Task: estimate the r2SCAN+rVV10 result for a neutral missing Au atom (next to 10 Au and 2 Cu) in Au$_{5}$Cu (P$\bar{6}$2m) (simulation box of 36 atoms).
Answer: mean density of states in a window of roughly ±0.4 eV centred on E$_{F}$ 0.315 states/eV per atom

Task: estimate the rVV10 result for UMoC2 (Pnma).
Answer: mean density of states in a window of roughly ±0.4 eV centred on E$_{F}$ 0.993 states/eV per atom